Computed values

Q: What does hybrid DFT (HSE06) give for CdGe2Br6 (space group C2/m, No. 12)?
A: The theoretical smallest valence-to-conduction band separation at the same k-point is 3.30 eV and the theoretical SOC-corrected band gap is 3.20 eV.

Q: What does hybrid DFT (HSE06) give for C3H3F3NNaO3S (space group Pnma)?
A: The theoretical smallest valence-to-conduction band separation at the same k-point is 7.99 eV and the theoretical SOC-corrected band gap is 7.76 eV.